First-principles data

Calculations on the gas-phase reaction InEt3 + H2O → InEt2(OH) + C2H6 with r2SCAN-D4//PBE0-D3(BJ) (remark: not checked against measurements; the barrier from the reactants' complex may be much higher) yield a single-step enthalpy of the transition state relative to separated reactants at 298 K of 12.2 kJ mol⁻¹. Calculations on Ru(EtCp)2 adsorbed on β-Si3N4(0001) with 6.0 F and 6.0 NH per nm² (coverage 0.67 per nm², intact) with r2SCAN+rVV10 (remark: not checked against measurements) yield an adsorption energy (negative if bound) of -0.74 eV.